Simulation summary

DFT-r2SCAN run on ZrSi2 in Cmcm, orthorhombic, gold diffusion by exchange with a vacancy, Zr-site substitution with a V_Zr partner, c < a < b setting (remark: not checked against measurements) finished: impurity–vacancy binding energy (positive if attractive) = 0.08 eV
DFT-r2SCAN run on Ni2Al3 in P-3m1, Ru migration by the vacancy mechanism, on Ni's site, paired with a vacancy of Ni (remark: not checked against measurements) finished: impurity–vacancy binding energy (positive if attractive) = 0.13 eV